DFT results

We ran PET-MAD-S 1.6 (machine-learned potential) on β-AlNi (+2% uniaxial strain along [110]) (remark: without LO-TO splitting) and found that its maximum zone-center phonon frequency (no LO-TO splitting) is 308 1/cm.
We ran r²SCAN on AgMo (No. 38) and found that its E_form is 0.52 eV per atom.
When Hf2ZnCu (P4/mmm) is calculated with r²SCAN, the DOS near E_F (about ±0.2 eV) is 1.047 states/eV per atom, the average band velocity magnitude at E_F is 2.331 10⁵ m/s, the ħω_p (directional average) is 3.782 eV, the Drude ħω_p (ab-plane component) is 3.884 eV, the ω_p ∥ c is 3.568 eV and the orientation-averaged ρλ product is 10.69 10⁻¹⁶ Ω m².
When ordered Nb0.5Ta0.5Mo2 (No. 65) is calculated with r²SCAN, the density is 11.14 g cm⁻³, the mean nearest-neighbour (NN) spacing is 2.746 angstrom, the unit-cell parameter a is 4.510 angstrom, the length of lattice vector b is 9.634 angstrom, the unit-cell edge length c is 4.511 angstrom and the mean bond length between the Nb site and its 8 nearest neighbours is 2.791 angstrom.
We ran MS0 on CaNiSi3 (I4mm) (remark: doubtful: it includes the strain energy of another functional's geometry) and found that its E_form is -0.30 eV per atom.
We ran r²SCAN on B2S3 (Cmc21) (-0.5% uniaxial strain along [100]) and found that its d_max from B to its first coordination shell is 1.986 angstrom and its average transverse strain is 0.071 %.
We ran r²SCAN on Be2HgCd2Se5 (No. 160) and found that its m_e* is 0.12 mₑ.
When CuIrW (No. 129) is calculated with r²SCAN, the c-axis resistivity scaling figure of merit (ρ_0λ) is 16.08 10⁻¹⁶ Ω m².